Calculated properties

r2SCAN+rVV10 run on hydroxylated (101) surface of α-cristobalite SiO₂, 4.9 OH nm⁻², all single silanols, reaction O-W(NtBu)2(NMe2)* + O3 → O-W(NtBu)2(NMeCH2-OOOH)* (oxidant's insertion; following O-H* + W(NtBu)2(NMe2)2 → O-W(NtBu)2(NMe2)* + HNMe2; the grafted W is bonded to one O of the surface), 1.63 nm² simulation cell (remark: an electron probably moves on adsorption; the surface has already gained unpaired spins) finished: difference in zero-point energy between the transition state and the adsorbed state = -0.15 eV, change in zero-point energy on adsorption, before reaction = 0.05 eV
r2SCAN+rVV10 run on β-Si₃N₄(0001) surface with 6.0 OH groups and 6.0 NH groups per nm², etch step (*N)SiF3 + HF(g) + HF(g) → *NH + HF(g) + SiF4(g) (HF breaking the last Si-N back bond, with a second HF as the proton's relay; once the site has reacted with 2 HF), lateral cell size: 1.50 nm² (remark: the adsorbed state has already changed a bond; the surface is metastable, as it has a lower form) finished: change in zero-point energy from the adsorbed reactant to the transition state = -0.08 eV, ZPE correction to the coadsorption energy of both molecules before reaction = 0.16 eV
r2SCAN+rVV10 run on Ge(111) with a monolayer of H (one on each outermost Ge atom), etch step (*Ge)SiI3 + H2O(g) → *GeH + SiI3(OH)(g) (H2O breaking the last Si-Ge back bond), lateral cell size: 1.25 nm² finished: change in zero-point energy from the adsorbed reactant to the transition state = -0.02 eV, ZPE correction to the transition-state energy relative to the separated reactants = 0.01 eV, change in zero-point energy upon adsorption, before reaction = 0.03 eV, zero-point vibrational energy (ZPVE) correction to the reaction energy, with reactants and products at infinite separation = -0.02 eV